Fe2NiP in P1, Mo substituting for Fe (next to 7 Fe, 3 Ni and 4 P), 1 in 16 | HSE06 (remark: doubtful: it includes the strain energy of another functional's geometry) | substitution energy E_sub: -0.43 eV
Ge₃SiC in Cm, #8, aluminum atom occupying a silicon lattice site (next to 1 C), Al doping level: 7.14% | r2SCAN | density of states within about 0.4 eV of the Fermi energy: 0.058 states/eV per atom
Ca₂Zn₆Si₃ in P31m, #157, neutral zinc-on-calcium antisite, 33 atoms/cell | LDA (remark: doubtful: the cell's symmetry or starting geometry may have kept it from a lower structure) | density of states within about 0.4 eV of the Fermi energy: 0.266 states/eV per atom
Ba₈Mg in I4/mmm, #139, (101) surface, 9.0 Å thick film | HSE06 | density of states within about 0.2 eV of the Fermi energy: 1.228 states/eV per atom
La₂PTe in R3m, #160, (112̄0) surface, 17.0 Å thick film | BEEF-vdW | workfunction: 3.21 eV
ordered CdS₀.₇₅Te₀.₂₅ in R3m, #160, (112̄0) surface, 10.6 Å thick film | HISS+SOC | theoretical smallest valence-to-conduction band gap at the same k-point: 2.109 eV
ScGe in P2₁/m, #11 | PBEsol | cell volume per atom: 18.6 Å³ per atom
FeCo₅ in P4/mmm, #123, (110) surface, 6.9 Å thick film | PBEsol | magnetic moment: 1.86 μB/atom